Computed values

r²SCAN predicts that MoTe$_{4}$W in P$\bar{6}$m2 has an electron effective mass m* of 0.47 mₑ.

GGA-PBEsol predicts that In4GaAlN6 in Cm, monoclinic has an electron effective mass m* of 0.08 mₑ.

GGA-PBE gives KBBF (BBe$_{2}$F$_{2}$KO$_{3}$) in R32 (ε$_{biax}$ = -2.25% in the (0001) plane, all other strains zero) an electron effective mass m* of 0.59 mₑ.

GGA-PBEsol predicts that LaTaCl8 in P2 (remark: doubtful) has an electron effective mass m* of 2.77 mₑ.

GGA-PBEsol gives GeO$_{6}$Si$_{2}$ in C2 (-1% equibiaxial strain in (001)) an electron effective mass m* of 0.52 mₑ.

r²SCAN+D3(BJ) predicts that cubic CsPbBr3 in Pm-3m has an electron effective mass m* of 0.22 mₑ.

RPBE predicts that Ga$_{2}$In$_{2}$SeTe$_{3}$ in Fmm2 (+1.5% equibiaxial strain in (100)) has an electron effective mass m* of 0.19 mₑ.

rSCAN gives cubic perovskite HfO$_{3}$Sr (pressure: 2 GPa) an electron effective mass m* of 0.48 mₑ.